DFT results

According to r2SCAN shifted to the HSE06 gap, Na2TbMoO4(PO4) [Ibca] (remark: 4f levels left out) has a threshold energy for direct absorption of 1 per micrometer of 5.79 eV, a calculated absorption onset relative to the band gap of 0.03 eV, a threshold energy for direct absorption of 10 per micrometer of 6.04 eV, a direct optical absorption coefficient α at λ = 589 nm of 0.00 per μm and a theoretical maximum power conversion efficiency of a 0.5 μm thick solar cell from direct absorption of 0.0 %.
According to r2SCAN+U+rVV10 shifted to the HSE06 gap, CsNaV2Br8 [R-3] has a threshold energy for direct absorption of 1 per micrometer of 3.22 eV, a calculated absorption onset relative to the band gap of 0.04 eV, a threshold energy for direct absorption of 10 per micrometer of 3.31 eV, a direct optical absorption coefficient α at λ = 589 nm of 0.00 per μm and a theoretical maximum power conversion efficiency of a 0.5 μm thick solar cell from direct absorption of 2.5 %.
At the r2SCAN+rVV10 shifted to the HSE06 gap level, C24H24Cl2CuN8O10 [P-1] shows a threshold energy for direct absorption of 1 per micrometer of 4.09 eV, a calculated absorption onset relative to the band gap of 0.80 eV, a threshold energy for direct absorption of 10 per micrometer of 4.15 eV, a direct optical absorption coefficient α at λ = 589 nm of 0.00 per μm and a theoretical maximum power conversion efficiency of a 0.5 μm thick solar cell from direct absorption of 0.0 %.
According to r2SCAN shifted to the HSE06 gap, Na4MnN3 [C2/c] has a threshold energy for direct absorption of 1 per micrometer of 3.01 eV, a calculated absorption onset relative to the band gap of 0.02 eV, a threshold energy for direct absorption of 10 per micrometer of 4.51 eV, a direct optical absorption coefficient α at λ = 589 nm of 0.00 per μm and a theoretical maximum power conversion efficiency of a 0.5 μm thick solar cell from direct absorption of 4.0 %.
According to r2SCAN+rVV10 shifted to the HSE06 gap, PaSn2Br8 [C2/m] has a threshold energy for direct absorption of 1 per micrometer of 4.19 eV, a calculated absorption onset relative to the band gap of 1.24 eV, a threshold energy for direct absorption of 10 per micrometer of 5.12 eV, a direct optical absorption coefficient α at λ = 589 nm of 0.00 per μm and a theoretical maximum power conversion efficiency of a 0.5 μm thick solar cell from direct absorption of 0.5 %.
At the r2SCAN+rVV10 shifted to the HSE06 gap level, (NH4)2C4O4 [C2/m] shows a threshold energy for direct absorption of 1 per micrometer of 5.27 eV, a calculated absorption onset relative to the band gap of 0.90 eV, a threshold energy for direct absorption of 10 per micrometer of 5.52 eV, a direct optical absorption coefficient α at λ = 589 nm of 0.00 per μm and a theoretical maximum power conversion efficiency of a 0.5 μm thick solar cell from direct absorption of 0.0 %.
According to r2SCAN shifted to the HSE06 gap, Na4ZnP6O18·6H2O [P-1] has a threshold energy for direct absorption of 1 per micrometer of 7.83 eV, a calculated absorption onset relative to the band gap of 0.68 eV, a threshold energy for direct absorption of 10 per micrometer of 8.94 eV, a direct optical absorption coefficient α at λ = 589 nm of 0.00 per μm and a theoretical maximum power conversion efficiency of a 0.5 μm thick solar cell from direct absorption of 0.0 %.
At the r2SCAN+rVV10 shifted to the HSE06 gap level, C12H12BF2N3O [P-1] shows a threshold energy for direct absorption of 1 per micrometer of 3.39 eV, a calculated absorption onset relative to the band gap of 0.02 eV, a threshold energy for direct absorption of 10 per micrometer of 3.39 eV, a direct optical absorption coefficient α at λ = 589 nm of 0.00 per μm and a theoretical maximum power conversion efficiency of a 0.5 μm thick solar cell from direct absorption of 1.8 %.
At the r2SCAN+rVV10 shifted to the HSE06 gap level, C10H9NO2Se [P-1] shows a threshold energy for direct absorption of 1 per micrometer of 3.38 eV, a calculated absorption onset relative to the band gap of 0.10 eV, a threshold energy for direct absorption of 10 per micrometer of 3.65 eV, a direct optical absorption coefficient α at λ = 589 nm of 0.00 per μm and a theoretical maximum power conversion efficiency of a 0.5 μm thick solar cell from direct absorption of 1.8 %.
According to r2SCAN shifted to the HSE06 gap, double perovskite La2MgTiO6 has a threshold energy for direct absorption of 1 per micrometer of 5.09 eV, a calculated absorption onset relative to the band gap of 0.15 eV, a threshold energy for direct absorption of 10 per micrometer of 5.26 eV, a direct optical absorption coefficient α at λ = 589 nm of 0.00 per μm and a theoretical maximum power conversion efficiency of a 0.5 μm thick solar cell from direct absorption of 0.0 %.
According to r2SCAN shifted to the HSE06 gap, Li6NBr2Cl [I4/m] has a threshold energy for direct absorption of 1 per micrometer of 3.70 eV, a calculated absorption onset relative to the band gap of 0.21 eV, a threshold energy for direct absorption of 10 per micrometer of 4.30 eV, a direct optical absorption coefficient α at λ = 589 nm of 0.00 per μm and a theoretical maximum power conversion efficiency of a 0.5 μm thick solar cell from direct absorption of 0.5 %.
At the r2SCAN+rVV10 shifted to the HSE06 gap level, LaGd3O4Br4 [Amm2] shows a threshold energy for direct absorption of 1 per micrometer of 5.74 eV, a calculated absorption onset relative to the band gap of 0.19 eV, a threshold energy for direct absorption of 10 per micrometer of 6.03 eV, a direct optical absorption coefficient α at λ = 589 nm of 0.00 per μm and a theoretical maximum power conversion efficiency of a 0.5 μm thick solar cell from direct absorption of 0.0 %.
At the r2SCAN+rVV10 shifted to the HSE06 gap level, RbAgLa2Br8 [P2/m] shows a threshold energy for direct absorption of 1 per micrometer of 4.12 eV, a calculated absorption onset relative to the band gap of 0.30 eV, a threshold energy for direct absorption of 10 per micrometer of 4.78 eV, a direct optical absorption coefficient α at λ = 589 nm of 0.00 per μm and a theoretical maximum power conversion efficiency of a 0.5 μm thick solar cell from direct absorption of 0.0 %.
At the r2SCAN shifted to the HSE06 gap level, VO2F [Cc] shows a threshold energy for direct absorption of 1 per micrometer of 3.57 eV, a calculated absorption onset relative to the band gap of 0.23 eV, a threshold energy for direct absorption of 10 per micrometer of 4.01 eV, a direct optical absorption coefficient α at λ = 589 nm of 0.00 per μm and a theoretical maximum power conversion efficiency of a 0.5 μm thick solar cell from direct absorption of 1.2 %.
At the r2SCAN shifted to the HSE06 gap level, ordered Sr2CuW0.8Mo0.2O6 [I4/m] shows a threshold energy for direct absorption of 1 per micrometer of 3.45 eV, a calculated absorption onset relative to the band gap of 0.31 eV, a threshold energy for direct absorption of 10 per micrometer of 4.01 eV, a direct optical absorption coefficient α at λ = 589 nm of 0.00 per μm and a theoretical maximum power conversion efficiency of a 0.5 μm thick solar cell from direct absorption of 1.4 %.
At the r2SCAN+rVV10 shifted to the HSE06 gap level, C10H6Cl2N2O2 [P21/c] shows a threshold energy for direct absorption of 1 per micrometer of 3.98 eV, a calculated absorption onset relative to the band gap of 0.55 eV, a threshold energy for direct absorption of 10 per micrometer of 3.98 eV, a direct optical absorption coefficient α at λ = 589 nm of 0.00 per μm and a theoretical maximum power conversion efficiency of a 0.5 μm thick solar cell from direct absorption of 0.0 %.
At the r2SCAN shifted to the HSE06 gap level, Bi2Si2O7 [C2/m] shows a threshold energy for direct absorption of 1 per micrometer of 4.82 eV, a calculated absorption onset relative to the band gap of 1.34 eV, a threshold energy for direct absorption of 10 per micrometer of 5.13 eV, a direct optical absorption coefficient α at λ = 589 nm of 0.00 per μm and a theoretical maximum power conversion efficiency of a 0.5 μm thick solar cell from direct absorption of 0.1 %.
At the r2SCAN shifted to the HSE06 gap level, K2MgNp3O12 [C2/m] shows a threshold energy for direct absorption of 1 per micrometer of 2.88 eV, a calculated absorption onset relative to the band gap of 0.04 eV, a threshold energy for direct absorption of 10 per micrometer of 4.13 eV, a direct optical absorption coefficient α at λ = 589 nm of 0.00 per μm and a theoretical maximum power conversion efficiency of a 0.5 μm thick solar cell from direct absorption of 1.6 %.
At the r2SCAN shifted to the HSE06 gap level, BaGeTeO6 [P312] shows a threshold energy for direct absorption of 1 per micrometer of 5.59 eV, a calculated absorption onset relative to the band gap of 0.57 eV, a threshold energy for direct absorption of 10 per micrometer of 5.88 eV, a direct optical absorption coefficient α at λ = 589 nm of 0.00 per μm and a theoretical maximum power conversion efficiency of a 0.5 μm thick solar cell from direct absorption of 0.0 %.
According to r2SCAN shifted to the HSE06 gap, RbLiZn2O3 [P42/mnm] has a threshold energy for direct absorption of 1 per micrometer of 3.67 eV, a calculated absorption onset relative to the band gap of 0.02 eV, a threshold energy for direct absorption of 10 per micrometer of 4.34 eV, a direct optical absorption coefficient α at λ = 589 nm of 0.00 per μm and a theoretical maximum power conversion efficiency of a 0.5 μm thick solar cell from direct absorption of 0.6 %.
According to r2SCAN+rVV10 shifted to the HSE06 gap, CsCaNpBr6 [P-31c] has a threshold energy for direct absorption of 1 per micrometer of 5.04 eV, a calculated absorption onset relative to the band gap of 1.24 eV, a threshold energy for direct absorption of 10 per micrometer of 5.17 eV, a direct optical absorption coefficient α at λ = 589 nm of 0.00 per μm and a theoretical maximum power conversion efficiency of a 0.5 μm thick solar cell from direct absorption of 0.1 %.
At the r2SCAN shifted to the HSE06 gap+SOC level, IrPCl2 [P3m1] shows a threshold energy for direct absorption of 1 per micrometer of 3.40 eV, a calculated absorption onset relative to the band gap of 0.25 eV, a threshold energy for direct absorption of 10 per micrometer of 3.58 eV, a direct optical absorption coefficient α at λ = 589 nm of 0.00 per μm and a theoretical maximum power conversion efficiency of a 0.5 μm thick solar cell from direct absorption of 1.5 %.
At the r2SCAN+rVV10 shifted to the HSE06 gap level, BaSb2F8 [C2/m] shows a threshold energy for direct absorption of 1 per micrometer of 6.30 eV, a calculated absorption onset relative to the band gap of 0.58 eV, a threshold energy for direct absorption of 10 per micrometer of 6.35 eV, a direct optical absorption coefficient α at λ = 589 nm of 0.00 per μm and a theoretical maximum power conversion efficiency of a 0.5 μm thick solar cell from direct absorption of 0.0 %.
According to r2SCAN+rVV10 shifted to the HSE06 gap, KCdNpCl6 [P-31c] has a threshold energy for direct absorption of 1 per micrometer of 3.53 eV, a calculated absorption onset relative to the band gap of 0.11 eV, a threshold energy for direct absorption of 10 per micrometer of 4.25 eV, a direct optical absorption coefficient α at λ = 589 nm of 0.00 per μm and a theoretical maximum power conversion efficiency of a 0.5 μm thick solar cell from direct absorption of 0.8 %.